Crystal & System & Theory & Remark & Result \\
\hline
Si(111)–OH at 100% coverage of the Si atop sites & band of the bend of OH bonded to Si (mixed with the Si-O stretch of OH bonded to Si; motion of the slab's own bonds; 5 modes per cell) at the reacting site after the step O-H* + HfCl4 → O-HfCl3* + HCl, 1.2 nm² supercell & r2SCAN+rVV10 & an idealized termination; the product may have lower forms & band composition (share of the assigned motion) 47 % \\
gas-phase ligand-exchange reaction Al(C$_{2}$H$_{5}$)$_{2}$(CH$_{3}$) + Zn(C$_{2}$H$_{5}$)$_{2}$ → Al(C$_{2}$H$_{5}$)$_{3}$ + Zn(C$_{2}$H$_{5}$)(CH$_{3}$) & - & ωB97M-V on a saddle from the learned potential OrbMol-v2 & not checked against measurements; DFT didn't confirm this saddle & electronic energy of the singlet transition state relative to the separated reactants -61.6 kJ mol⁻¹ \\